Simulation summary

* KSrSb (F-43m): the relaxation of a second structure type (r²SCAN) computed Kohn–Sham gap of the ZrBeSi-type polymorph relative to the original structure -0.82 eV, change in volume ΔV/V<sub>0</sub> upon adopting the ZrBeSi prototype structure -17.4 %
* hexagonal Be<sub>2</sub>SiON<sub>2</sub> (P6<sub>3</sub>mc): DFT (r2SCAN) mass per unit volume 3.09 g/cm³, energy relative to competing phases 32 meV per atom, cohesion energy 6.01 eV/atom
* monoclinic GaHf<sub>2</sub>O<sub>4</sub> (Pc): DFT (r2SCAN) computed E<sub>g</sub> 0.00 eV
* trigonal Mg<sub>3</sub>Hf<sub>5</sub>B<sub>8</sub> (P-3m1), (0001) surface plane: DFT (r2SCAN) surface energy σ 0.76 J m-2
* monoclinic InVO<sub>4</sub> (P2<sub>1</sub>/c): a fit to the RPA's screening (on r²SCAN's bands) screening parameter μ 1.40 Å⁻¹
* Hf2Ag3B3 (Cmcm): DFT (r2SCAN) mass per unit volume 11.10 g/cm³, energy relative to competing phases 34 meV per atom, cohesion energy 5.57 eV/atom, D(E<sub>F</sub>) 0.22 per eV per atom
* rhombohedral Ta<sub>2</sub>AsTe<sub>2</sub> (R-3m): a search for other structures (PBEsol, from learned potentials' guesses) energy difference E(lowest other structure found) − E(crystal) -105 meV per atom
* trigonal HfMnNiZn<sub>2</sub>Ge<sub>4</sub> (P3m1): DFT (r2SCAN) (remark: the magnetic order is undecided) net spin moment 0.01 Bohr magnetons per atom
* beta-NaN<sub>3</sub>: hybrid DFT (HSE06) computed direct gap E<sub>g</sub>^dir 5.81 eV
* WMoO6 (I212121): hybrid DFT (HSE06) net spin moment 0.00 Bohr magnetons per atom
* tetragonal BaSm<sub>2</sub>CuO<sub>5</sub> (P4/mbm): DFT (r2SCAN) current spin polarization P (maximized over direction) 0.00 %, maximum altermagnetic splitting ΔE<sub>max</sub> 0.00 eV, mean altermagnetic spin-splitting energy ⟨ΔE⟩ 0.000 eV, energy of the lowest non-altermagnetic order relative to the lowest altermagnetic order -1.8 meV per magnetic atom
* trigonal Co<sub>2</sub>HfSnO<sub>6</sub> (P3): r²SCAN+U+rVV10 net spin moment 0.00 Bohr magnetons per atom
* rhombohedral Cd<sub>2</sub>TeSe (R3m): r²SCAN+rVV10 (remark: the crystal is unstable) decomposition energy for Se(s) loss 1.38 eV per Se atom
* ScTiSbO6 (Pbcn): r²SCAN+rVV10 computed E<sub>g</sub> 2.26 eV
* tetragonal MgOs<sub>2</sub>O<sub>6</sub> (P4<sub>2</sub>/mnm), (110) surface plane: DFT (r2SCAN) surface energy σ 1.35 J m-2
* Mn2RuO6 (P42/mnm): DFT (r2SCAN) net spin moment 0.44 Bohr magnetons per atom